We ran r²SCAN on strontium carbide (SrC₆) (P6₃/mmc, #194) and found that its bulk modulus K is 146 GPa.
We ran r²SCAN on titanium rhenium boride (Ti₂ReB₂) (P4/mbm, #127) and found that its bulk modulus K is 263 GPa.
When hR24-WB3 (R-3m) is calculated with r²SCAN, the bulk modulus K is 300 GPa.
We ran r²SCAN on As₆O₆S₂ (P1̄, #2) and found that its bulk modulus K is 6 GPa.
We ran r²SCAN on MoOs3 (Pm-3m) and found that its bulk modulus K is 381 GPa.
When In₃GeO₆ (R3̄, #148) is calculated with r²SCAN, the bulk modulus K is 160 GPa.
When potassium gadolinium sulfide (KGdS₂) (R3̄m, #166) is calculated with r²SCAN, the bulk modulus K is 46 GPa.
When yttrium hafnium nitride (YHf₂N₃) (P6₃/mmc, #194) is calculated with r²SCAN, the bulk modulus K is 230 GPa.
When zinc titanium niobium oxide (ZnTiNb₂O₈) (P2, #3) is calculated with r2SCAN+rVV10, the bulk modulus K is 179 GPa.
We ran r²SCAN on lanthanum silver telluride (La₄AgTe₃) (P2/c, #13) and found that its bulk modulus K is 54 GPa.
When rubidium calcium arsenide (RbCaAs) (P6₃/mmc, #194) is calculated with r2SCAN+rVV10, the bulk modulus K is 34 GPa.
When 6H-perovskite Ir₂Ba₃LiO₉ is calculated with r²SCAN, the bulk modulus K is 89 GPa.
We ran PBEsol on intermetallic BaCuBi (P6₃/mmc, #194) and found that its bulk modulus K is 44 GPa.
When intermetallic Li₃Ag₂ (Cmcm, #63) is calculated with r2SCAN+rVV10, the bulk modulus K is 37 GPa.
We ran r²SCAN on barium phosphide (BaP₈) (P1̄, #2) and found that its bulk modulus K is 41 GPa.
We ran r²SCAN on intermetallic LaHgSn₂ (P4/mmm, #123) and found that its bulk modulus K is 59 GPa.
When lanthanum gold silicide (La₃Au₄Si₄) (Immm, #71) is calculated with r2SCAN+rVV10, the bulk modulus K is 109 GPa.
We ran r2SCAN+U on BaY2ZnO5 (Pnma) (no spin) and found that its bulk modulus K is 138 GPa.
When calcium iridium oxide (Ca₄IrO₆) (R3̄c, #167) is calculated with r²SCAN, the bulk modulus K is 121 GPa.
When Na2Tl3Cd2Te5 (C2/m) is calculated with r2SCAN+rVV10, the bulk modulus K is 24 GPa.
We ran r²SCAN on Ca₅Ge₂Bi (I4/mcm, #140) and found that its bulk modulus K is 41 GPa.
When AuAs2 (Pa-3) is calculated with r²SCAN, the bulk modulus K is 101 GPa.
We ran r²SCAN on intermetallic PtAg₄ (R3̄m, #166) and found that its bulk modulus K is 131 GPa.
We ran r²SCAN on Mn₃Fe₃P₄O₁₆ (P2₁, #4) and found that its bulk modulus K is 84 GPa.
When niobium oxide (NbO₂) (P2₁/c, #14) is calculated with r2SCAN+rVV10, the bulk modulus K is 234 GPa. Experiment gives NbO2 (I41/a) a bulk modulus of 235 GPa.
We ran r²SCAN on GaAg₂BO₄ (I4̄, #82) and found that its bulk modulus K is 153 GPa.
We ran r²SCAN on dysprosium thallium silicide (Dy₆TlSi₂) (P6̄2m, #189) and found that its bulk modulus K is 67 GPa.
We ran r²SCAN on palladium zinc sulfide (Pd₅ZnS) (P4/mmm, #123) and found that its bulk modulus K is 163 GPa.
When Bi3FeMo2O12 (C2/c) is calculated with r²SCAN, the bulk modulus K is 82 GPa.
We ran r2SCAN+rVV10 on ZnAg₂SiTe₄ (I4̄, #82) and found that its bulk modulus K is 50 GPa.
We ran r2SCAN+U on InCrB₂O₆ (R3̄, #148) and found that its bulk modulus K is 193 GPa.
When YHg3 (P63/mmc) is calculated with r²SCAN, the bulk modulus K is 70 GPa.